compound; symmetry; system; theory; remark; result
OH-terminated m-HfO2(-111) (terminal OH: 2.3 nm⁻², bridging OH: 2.3 nm⁻²); -; "surface Hf atom (bonded to 6 O, and to F of the adsorbate; 1.5 Å below the adsorbate-free surface's top heavy atom) beside reacted SiMe3F (split into C3H9Si (on O) and F (on Hf)), coverage 0.76 per nm²"; HSE06 ΔSCF on r2SCAN+rVV10 geometries; "its lab check passed, but had no case like this; its calibration, in a metal, may not carry over; other products may be lower; less sure for a transition metal in a compound"; Hf 4f7/2 binding energy (referenced to the vacuum level of the adsorbate-free surface, calibrated to one measured line) 21.44 eV
α-cristobalite SiO2(101) with a single-silanol density of 4.9 nm⁻²; -; band of the torsion of OH bonded to Si (one mode per cell) at the reacting site before the step O-MoCl4* + BEt3 → O-MoEtCl3* + BEt2Cl (earlier: MoCl5 binds at O-H and loses Cl as HCl), 1.6 nm² cell; r2SCAN+rVV10; such values missed their lab check in r2SCAN+rVV10; "ω_harm 524 cm⁻¹; harmonic band position after H → D exchange 385 cm⁻¹"
removal of C2H4 from gaseous TiF4(C2H4) to leave TiF4; -; -; CCSD(T)//ωB97X-D3(BJ); "not checked against measurements; some of this molecule's thresholds have a large triples correction"; bond dissociation energy D_0 0.16 eV
corundum (Al2O3); -; C incorporated on the O sublattice complexed with Ge incorporated on the Al sublattice, charge 0, spin 1/2, about C1 symmetry, nucleus: O with 3 Al at 1.87 to 1.99 Å and 1 Ge at 2.03 Å, 2.76 Å from the atom with the most spin; HSE06 hybrid DFT; -; spin-up minus spin-down p occupation in the atom's PAW sphere 0.014 electrons
zinc-blende GaAs; F-43m; Si on As's site next to a vacancy of Ga, net spin 1 μB at charge -1 and 0 μB at charge -2; HSE06 hybrid DFT; "one charge is never the lowest (negative U); such values missed their lab check"; "full width at half maximum of the emission band at 0 K for electron capture at charge -1 0.11 eV; luminescence band width at 0 K for capture of a hole by the defect with charge -2 0.08 eV"
TiN(100) surface with one top-plane N atom replaced by In; -; In relaxes off the site; rev-vdW-DF2; "this method missed its lab check on pure metals; run without spin, though it may be magnetic; reference state: run without spin, though it may be magnetic"; impurity segregation energy, E(this site) − E(same site type 4.3 Å deep) -8.19 eV
monoclinic ZrO2; -; C incorporated on the O sublattice complexed with Ge incorporated on the Zr sublattice, charge +1, spin 1/2, on the O site with 4 Zr at a mean 2.21 Å, about C1 symmetry, nucleus: Ge with 3 O at 1.78 to 1.81 Å and 1 C at 1.90 Å, part of the defect, 1.9 Å from the atom with the most spin; r2SCAN on HSE06 geometries; "this charge is never the stable one; the isotropic part lacks core polarization"; "isotropic component of the germanium-73 hyperfine tensor 27.7 MHz; uniaxial part (A∥ − A_iso)/2 of the Ge-73 hyperfine tensor -1.39 MHz"
Si(100)(2×1) with 0.5 ML OH and 0.5 ML H paired on each dimer, with OH confined to one side of the row; -; "C atom (bonded to 3 H and N; one of 4 alike) of intact adsorbed Hf(NEtMe)4, coverage 0.42 per nm²"; PBEsol ΔSCF on r2SCAN+rVV10 geometries; "its lab check passed, but had no case like this; the surface is metastable, as it has a lower form; at best metastable, as a reacted form is lower"; C 1s binding energy (referenced to the vacuum level of the adsorbate-free surface, calibrated to one measured line) 289.72 eV
the reaction Ru(C6H6)(chd)* → Ru(cyclo[CCHCHCHCHCH])(chd)* + H* on Al-terminated RuAl(100) precovered with 6.2 CH3 per nm²; -; 1.61 nm² cell, chd: 1,3-cyclohexadiene; r2SCAN+rVV10//rev-vdW-DF2; "the same calculation in rev-vdW-DF2 missed its lab check on clean surfaces' barriers; the barrier may be too high, as the path starts above the reactants' lowest state"; "activation energy (Ea) relative to the adsorbed reactant state 2.23 eV; apparent activation energy relative to the gas-phase reactant 1.34 eV"
aqueous In-O scission with OH⁻ as the etching species (InCl2(H2O)-OIn(OH)2(H2O) cluster for In2O3); -; 3 further explicit waters, etchant at 1 mol/L, hydrolysis; PBE0-D3(BJ)/SMD//B3LYP-D4; "this method missed its lab check; the change with temperature is unreliable; the metal has fewer neighbors than in many solids, so may react far more easily than its film; the metal may hold too few waters; ωB97M-V's barriers on metals are below measured ones; forms with a further bridge, which can be much lower, were left out"; log₁₀(k_TST/s⁻¹) per bond (80 °C, [etchant] = 1 M) 9.5
4H-SiC; -; vanadium incorporated on the Si sublattice complexed with a vacant Si site, 4H polytype, charge -1, spin 1, on the hexagonal site of Si and the quasi-cubic site of Si, about Cs symmetry, nucleus: Si with 4 C at 1.83 to 1.90 Å, 3.7 Å from the atom with the most spin, mean of 2 alike; HSE06 hybrid DFT; -; "net spin within the atom's Voronoi cell 0.002 electrons; s-orbital spin population in the atom's PAW sphere -0.003 electrons; spin-up minus spin-down p occupation in the atom's PAW sphere -0.006 electrons; d contribution to the site's PAW-sphere spin magnetisation 0.007 electrons"
layered hexagonal ZnO (flatness imposed) with an S content of 8.33% on the anion sublattice; -; stress-free, Zn48O44S4 cell; HSE06 on r2SCAN+rVV10 geometries; not checked against measurements; "E_VBM − E_VBM(wurtzite), aligned at the anions 0.04 eV; conduction-band offset relative to the wurtzite phase, aligned at the anions 0.02 eV"